formula & space group & case & method & remark & lattice thermal conductivity at 300 K for a defect concentration of 1 × 10¹⁷ cm⁻³ [W/(m K)] & phonon thermal conductivity at 300 K and a defect density of 1 × 10¹⁸ cm⁻³ [W/(m K)] & 300 K lattice thermal conductivity at a defect density of 1E19 cm-3 [W/(m K)] & 300 K lattice thermal conductivity at a defect density of 1E20 cm-3 [W/(m K)] & lattice thermal conductivity (LTC) with 1 × 10^21 defects/cm^3 at T = 300 K [W/(m K)] \\
\hline
3C-SiC & F-43m & P on Si's site, charge +1, no free-carrier scattering & PBEsol (partly with r²SCAN force constants) + T-matrix and Boltzmann transport & the same calculation in r2SCAN missed its lab check on dopants that give free carriers; the defect's scattering is probably a little low & 483 & 483 & 480 & 458 & 353 \\